RhCl(PF3)2* → RhCl(PF3)* + PF3* on CH3-precovered Rh(111) (6.4 CH3/nm²), 1.57 nm² cell | rev-vdW-DF2 (remark: the barrier may be too high, as the path starts above the reactants' lowest state) | Rh-P distance in the transition state (breaking bond): 3.13 Å | magnitude of the transition state's imaginary frequency (rigid slab): 73 cm-1 | net Bader charge on the adsorbate in the transition state: -0.43 e | zero-point correction to the forward barrier: -0.02 eV